Formula & System & Functional & Remark & IR band intensity per simulation cell (electric field along the surface normal) [km/mol] \\
\hline
H-terminated Si(110) (apart from the reaction site) & band of the bend of SiH bonded to Ge and two Si (2 modes per cell) at the reacting site before the step SiH2Cl2(g) → SiH2Cl* + Cl* (at two bonded surface atoms (bare Ge and bare Ge)), 1.3 nm² cell & rev-vdW-DF2 & not checked against measurements & 2.2 \\
OH-terminated amorphous SiO2 (4.1 OH nm⁻²) & band of the antisymmetric C-H stretch of CH3 bonded to N (the highest in wavenumber of 3 such; one mode per cell) at the reacting site after the step O-H* + O-Hf(C5H5)(NMe2)2* → (O)2Hf(C5H5)(NMe2)* + HNMe2 (earlier: HfCp(NMe2)3 binds at O-H and loses NMe2 as HNMe2), 1.5 nm² cell & r2SCAN+rVV10 & not checked against measurements; one small patch, and a learned potential made the glass; the product may have lower forms & 0.3 \\